{"formula": "Cr4Al", "sg": "I4/m", "xc": "PET-OMat-S (machine-learned potential)", "remark": "without LO-TO splitting", "top zone-centre optical mode [cm^-1]": 387}
{"formula": "Ru3Co2Ni(11-20) surface", "sg": "P3m1, trigonal", "case": "5.3 Å thick layer", "xc": "GGA-PBEsol", "net spin moment [μB per atom]": 0.72}
{"formula": "PtMn", "sg": "P4/mmm, tetragonal", "case": "substitutional tantalum on the manganese site, 1 out of 16", "xc": "GGA-PBEsol", "substitutional energy [eV]": -0.66}
{"formula": "K3Na3Bi2(11-20) surface", "sg": "P3m1, trigonal", "case": "14.1 Å thick layer", "xc": "HSEsol", "valence band maximum below the vacuum level [eV]": 2.91}
{"formula": "In2AlPSb2(100) surface", "sg": "I-4m2, tetragonal", "case": "6.6 Å thick layer", "xc": "GGA-PBEsol", "remark": "doubtful", "E_vac − EF [eV]": 4.71}
{"formula": "Hf4NbC2N3", "sg": "C2/m", "case": "neutral N vacancy (next to 6 Hf), 30-atom cell, from the pure elements", "xc": "optB88-vdW", "remark": "doubtful: it includes the strain energy of another functional's geometry", "E_form [eV]": 3.98}
{"formula": "Ra2PdO3", "sg": "Immm", "case": "(100) surface, 7.9 Å film", "xc": "r2SCAN+D3(BJ)-ATM", "E_vac − EF [eV]": 1.79}
{"formula": "Mg4STe3", "sg": "Pmn2_1, orthorhombic", "case": "substitutional bromine on the sulfur site, 1 out of 4", "xc": "r²SCAN", "substitutional energy [eV]": 2.49}
{"formula": "Rb2CaNiF6", "sg": "Fm-3m", "case": "Ga substituting for Ni, 1 in 4", "xc": "r²SCAN", "unit-cell edge length a [angstrom]": 8.538, "⟨dNN⟩ (dopant site, 6-fold coordination) [angstrom]": 1.909, "ΔV/V (per-atom volumes) [%]": 1.638}
{"formula": "ZrCoNiZn", "sg": "F-43m", "xc": "PBEsol+DMFT", "largest long-lived d-shell local moment in the paramagnetic state [Bohr magnetons]": 0.389, "largest instantaneous d-shell magnetic moment [Bohr magnetons]": 1.439}
{"formula": "Y2Cu2O5(100) surface", "sg": "C2/m, monoclinic", "case": "5.7 Å thick layer", "xc": "LDA", "remark": "doubtful: it includes the strain energy of another functional's geometry", "surface energy per unit area [J m⁻²]": 1.01}
{"formula": "Ta2WMn", "sg": "P4/mmm, tetragonal", "xc": "r²SCAN", "Debye temperature (elastic) [K]": 320.7}